N occupying the oxygen site in a-InGaZnO4 cooled from the melt at 3 K/ps, at the oxygen site whose three bonds to gallium measured 1.89, 1.89 and 1.92 Å before defect formation | HISS (remark: a learned potential made the glass; not checked against measurements, and a related check on crystals missed; a single hole may be bound too weakly; one site in one model; includes a lasting rearrangement of the glass) | effective correlation energy U -0.42 eV
aqueous [In(C7H6N2)(OH)(H2O)4]²⁺, octahedral, singlet, ligand bound by 1 ring N, protonated at ring N; ligand, in any protonation state: benzimidazole | B3LYP-D4/C-PCM with no outer waters | bond length from In to the ligand's ring N 2.174 Å | bond length from In to hydroxide 2.050 Å | shortest bond length from In to water 2.275 Å | longest bond length from In to water 2.289 Å
the gas-phase reaction Cu(nacnac)(PF3) → Cu(nacnac) + PF3, nacnac: N,N'-dimethyl-2,4-pentanediiminato | ωB97M-V//PBE0-D3(BJ) (remark: this method missed its lab check) | bond dissociation enthalpy at 298 K 114.0 kJ/mol | Gibbs energy of reaction at 298 K and 1 bar 67 kJ/mol | Gibbs energy of reaction at 500 K and 1 bar 33 kJ/mol | Gibbs energy of reaction at 700 K and 1 bar -1 kJ/mol
gas-phase ion-pair formation e⁻ + SiMe2Cl2 → SiMeCl2⁺ + CH3⁻ + e⁻ | PBE0-D3(BJ)//ωB97X-D3(BJ) (remark: not checked against measurements) | thermochemical threshold energy at 0 K 11.23 eV
amorphous Si36F8O68 representing fluorosilicate glass (SiOF) with 7 at.% F, one HCl molecule, one amorphous cell, at its Si7O7 ring bottleneck, nearest atom 2.02 Å from the center in the gas-free matrix, minimum penetrant–matrix distance H–O 1.80 Å | transition-state theory on r²SCAN+rVV10 (remark: not checked against measurements; the glass is a bond-switching model; may hold only below about 10^5 Pa; uncertain by an order of magnitude or more; a real film may be far more permeable) | log10 of the permeability in mol/(m s Pa) (that cell's, dilute gas, 25 °C) -30.4
cubic TiC (Fm-3m, #225), random distribution of Si on the Ti sublattice, defect-to-lattice-site ratio 5.8:100, corresponding to 12% of the titanium positions | PBEsol | density 4.90 g/cm³ | volume change from the perfect crystal with as many sites (uncertain by 0.5 points or more) -1.7 %
wurtzite Al0.67Sc0.33N with As on 2.08% of the anion sites, stress-free, one quasi-random Al32Sc16N47As cell | r²SCAN+rVV10 | volume per cation site 23.36 Å³ | c/a ratio 1.526 | mean internal parameter u 0.3964
clean (001) surface of silicon with 2×1 periodicity, reaction SiH2Cl2(g) → SiHCl2* + H* (dissociative adsorption) at neighbouring atoms of two dimers in one row (bare Si and bare Si), 2.36 nm² supercell | HSE06-D3(BJ)//r²SCAN+rVV10 (remark: r2SCAN+rVV10 missed its lab check on barriers; the path was followed in a higher electronic state) | activation barrier (from the adsorbed state) 0.35 eV | transition-state energy (relative to the separated reactants) -0.23 eV | reverse barrier 2.09 eV | overall barrier (largest rise from any state to a later one) 0.35 eV